Formula, Space group, Theory, Result
CaHf(PO4)2, C2/m, r²SCAN, V_zz at the Ca nucleus -4.10 ×10²¹ V/m²; Ca quadrupolar asymmetry parameter η_Q 0.76; Ca NQCC (absolute value) 4.04 MHz; highest Ca NQR frequency 0.813 MHz; V_zz at the Hf nucleus -20.9 ×10²¹ V/m²; Hf quadrupolar asymmetry parameter η_Q 0.41
CaY2Sn9, P4/mmm, r²SCAN, V_zz at the Ca nucleus 0.36 ×10²¹ V/m²; Ca quadrupolar asymmetry parameter η_Q 0.00; Ca NQCC (absolute value) 0.352 MHz; highest Ca NQR frequency 0.075 MHz; V_zz at the Y nucleus -0.50 ×10²¹ V/m²; Y quadrupolar asymmetry parameter η_Q 0.00
BiCu6S6, Cm, r²SCAN, V_zz at the Bi nucleus 8.15 ×10²¹ V/m²; Bi quadrupolar asymmetry parameter η_Q 0.60; Bi NQCC (absolute value) 83.1 MHz; highest Bi NQR frequency 13.5 MHz
SrPtBr6, C2/c, r2SCAN+rVV10, V_zz at the Sr nucleus 3.09 ×10²¹ V/m²; Sr quadrupolar asymmetry parameter η_Q 0.39; Sr NQCC (absolute value) 22.8 MHz; highest Sr NQR frequency 3.75 MHz
Pt2AgB, R-3m, r²SCAN, V_zz at the Ag nucleus -7.43 ×10²¹ V/m²; Ag quadrupolar asymmetry parameter η_Q 0.00; V_zz at the B nucleus 0.21 ×10²¹ V/m²; B quadrupolar asymmetry parameter η_Q 0.00; B NQCC (absolute value) 0.203 MHz; highest B NQR frequency 0.101 MHz
AuTi3N2, P63/mmc, r²SCAN, V_zz at the N nucleus 0.09 ×10²¹ V/m²; N quadrupolar asymmetry parameter η_Q 0.00; N NQCC (absolute value) 0.044 MHz; highest N NQR frequency 0.033 MHz
PbSbO2At, Cmcm, r²SCAN, V_zz at the O nucleus -4.52 ×10²¹ V/m²; O quadrupolar asymmetry parameter η_Q 0.98; O NQCC (absolute value) 2.80 MHz; highest O NQR frequency 0.742 MHz; V_zz at the At nucleus 28.4 ×10²¹ V/m²; At quadrupolar asymmetry parameter η_Q 0.56
Ba5Nb3O3F20, P6_3/m, r²SCAN, V_zz at the Nb nucleus -11.1 ×10²¹ V/m²; Nb quadrupolar asymmetry parameter η_Q 0.68; Nb NQCC (absolute value) 86.1 MHz; highest Nb NQR frequency 13.8 MHz; V_zz at the O nucleus -3.90 ×10²¹ V/m²; O quadrupolar asymmetry parameter η_Q 0.18
Cs3Ag2PdF9, P-3m1, r²SCAN, V_zz at the Ag nucleus 0.57 ×10²¹ V/m²; Ag quadrupolar asymmetry parameter η_Q 0.00
Ta2SiTe4, P2_1/c, r2SCAN+rVV10, V_zz at the Si nucleus -7.51 ×10²¹ V/m²; Si quadrupolar asymmetry parameter η_Q 0.59
Mg6Ni16Si7, Fm-3m, r²SCAN, V_zz at the Mg nucleus 1.02 ×10²¹ V/m²; Mg quadrupolar asymmetry parameter η_Q 0.00; Mg NQCC (absolute value) 4.92 MHz; highest Mg NQR frequency 1.48 MHz
ordered Mg0.5Cd0.5In2Se4, R3m, r2SCAN+rVV10, V_zz at the Mg nucleus -0.013 ×10²¹ V/m²; Mg quadrupolar asymmetry parameter η_Q 0.00; Mg NQCC (absolute value) 0.063 MHz; highest Mg NQR frequency 0.019 MHz; V_zz at the Cd nucleus 4.00 ×10²¹ V/m²; Cd quadrupolar asymmetry parameter η_Q 0.00